Computed values

Compound & Space group & Functional & Remark & Formation energy per atom [eV/atom] \\
\hline
RbCl2 & I4/mmm & MACE-MPA-0 (machine-learned potential) & - & -1.4 \\
orthorhombic AsTeZn & #31 & r2SCAN+rVV10 & doubtful: it includes the strain energy of another functional's geometry & -0.1 \\
hexagonal MnMoN₂ & #194 & r²SCAN & not the ground state & -0.6 \\
orthorhombic CuRuW₂ & #65 & r²SCAN & - & 0.2 \\